{"formula": "bare Ru(0001)", "case": "surface Ru atom (bonded to 9 Ru, and to O of the adsorbate; level with the adsorbate-free surface's top heavy atom) beside intact adsorbed MeCHO, coverage 0.99 per nm²", "xc": "r2SCAN on r2SCAN+rVV10 geometries", "remark": "at best metastable, as a reacted form is lower", "Bader effective charge of ruthenium in the ground state [e]": 0.15, "Q_Bader of Ru (final state, incl. core-hole charge) [e]": -0.14}